## TiSiO4 (P2, no. 3), +1.5% shear strain between [100] and [001]
WC results
remark: doubtful
average electron effective mass: 4.85 m0

## W2MoSi6 (C222, no. 21), +0.5% biaxial strain in the (001) plane
GGA-PBEsol results
strain energy Es: 0.902 meV/atom
mean in-plane stress (negative in compression): 2.148 GPa

## Mg2Cu3O5 (I-4m2), at 12 GPa
GGA-PBE results
density of states N(E) averaged over approximately EF ± 0.2 eV: 0.408 states/eV per atom
spin polarisation of the electronic states near the Fermi level: 7.02 %
largest on-site spin moment: 0.550 μB

## Ge4SSe2Te (Pm, no. 6), +1% uniaxial strain along [100]
rev-vdW-DF2 results
strain energy Es: 0.140 meV/atom
uniaxial tensile stress (negative in compression): 0.186 GPa

## LaAlTe3 (I-4m2, no. 119)
GGA-PBEsol results
ρ_calc: 5.047 g/cc
mean nearest-neighbour distance: 2.838 Å
cell length a: 4.394 Å
length of lattice vector c: 18.70 Å
first-shell ⟨d⟩ at the Te site: 2.883 Å

## InAlP2 (P-4m2), -0.5% biaxial strain in the (001) plane
GGA-PBEsol results
minimum optical phonon frequency ω_min at the Γ point (imaginary modes negative): 96.00 1/cm
average high-frequency dielectric constant: 9.521

## Sr2SBr2 (Ibam), on the lattice of Sr2SI2
HSE06@PBE results
theoretical band gap: 3.60 eV

## ScBi3O6 (R3, no. 146)
DFT-LDA results
remark: doubtful: it includes the strain energy of another functional's geometry
formation enthalpy: -1.83 eV per atom